First-principles data

## MgO (magnesia), Ti–vacancy complex (Ti(Mg)–V(Mg)), charge -1, spin 1/2, about Cs symmetry, nucleus: Mg with 6 O at 2.09 to 2.12 Å, 3.04 Å from the atom with the most spin, mean of 2 alike
HSE06 results
quadrupole coupling eQVzz/h of ²⁵Mg: -1.00 MHz
field-gradient asymmetry η: 0.66
net spin on the atom (in its Voronoi cell): 0.001 electrons

## HfO2 (hafnium dioxide) in No. 29, Mg–Ta complex (Mg(Hf)–Ta(Hf)), charge 0, spin 1/2, about C1 symmetry, nucleus: Mg with 7 O at 2.10 to 2.44 Å, part of the defect, 2.1 Å from the atom with the most spin
HSE06 results
remark: this charge is never the stable one; the electron may be partly the host's own
quadrupole coupling eQVzz/h of ²⁵Mg: 8.46 MHz
field-gradient asymmetry η: 0.35
net spin on the atom (in its Voronoi cell): -0.005 electrons
net s spin on the atom (in its PAW sphere): -0.001 electrons
net p spin on the atom (in its PAW sphere): -0.001 electrons

## c-indium sesquioxide, Al–Mg complex (Al(In)–Mg(In)), charge 0, spin 1/2, on the In site with 6 O at a mean 2.18 Å and the In site with 6 O at a mean 2.19 Å, about C1 symmetry, nucleus: Mg with 5 O at 2.01 to 2.28 Å, part of the defect, 2.6 Å from the atom with the most spin
HSE06 results
remark: a lower, rearranged state exists
quadrupole coupling eQVzz/h of ²⁵Mg: -8.39 MHz
field-gradient asymmetry η: 0.69
net spin on the atom (in its Voronoi cell): -0.004 electrons
net s spin on the atom (in its PAW sphere): -0.002 electrons
net p spin on the atom (in its PAW sphere): -0.001 electrons

## ZnO (zinc(II) oxide), Li–Mg complex (Li(Zn)–Mg(Zn)), charge 0, spin 1/2, about Cs symmetry, nucleus: Mg with 4 O at 1.93 to 1.97 Å, part of the defect, 3.28 Å from the atom with the most spin
PBEsol on HSE06 geometries results
remark: another electronic state than HSE06's
quadrupole coupling eQVzz/h of ²⁵Mg: -3.16 MHz
net spin on the atom (in its Voronoi cell): 0.000 electrons

## 4H-silicon carbide, Ga–Mg complex (Ga(Si)–Mg(Si)), 4H polytype, charge -1, spin 1, on the hexagonal site of Si and the quasi-cubic site of Si, about C1 symmetry, nucleus: Mg with 4 C at 2.06 to 2.16 Å, part of the defect, 2.11 Å from the atom with the most spin
DD-PBE0 on HSE06 geometries results
remark: the ground state is unsure
quadrupole coupling eQVzz/h of ²⁵Mg: -12.7 MHz
net spin on the atom (in its Voronoi cell): 0.102 electrons

## monoclinic gallia, Mg–Ga complex (Mg(Ga)–Ga(i)), charge +1, spin 1/2, on the Ga site with 6 O at a mean 2.00 Å, about C1 symmetry, nucleus: Mg with 6 O at 2.01 to 2.17 Å, part of the defect, 3.22 Å from the atom with the most spin
HSE06 results
remark: this charge is never the stable one; the sign means little, as η is near 1
quadrupole coupling eQVzz/h of ²⁵Mg: -2.75 MHz
field-gradient asymmetry η: 0.90

## sapphire (aluminium oxide), Mg–Zn complex (Mg(Al)–Zn(Al)), charge 0, spin 1, about C1 symmetry, nucleus: Mg with 6 O at 1.93 to 2.07 Å, part of the defect, 1.99 Å from the atom with the most spin
HSE06 results
quadrupole coupling eQVzz/h of ²⁵Mg: -4.59 MHz
field-gradient asymmetry η: 0.68
net spin on the atom (in its Voronoi cell): -0.004 electrons
net s spin on the atom (in its PAW sphere): -0.002 electrons
net p spin on the atom (in its PAW sphere): -0.001 electrons

## h-BN in P63/mmc, Mg on B's site next to a vacancy of N, at the measured lattice, charge -1, spin 1/2, about Cs symmetry, nucleus: Mg with 3 N at 1.91 to 2.34 Å, part of the defect, 2.36 Å from the atom with the most spin
PBEsol on HSE06 geometries results
quadrupole coupling eQVzz/h of ²⁵Mg: 17.3 MHz
net spin on the atom (in its Voronoi cell): 0.081 electrons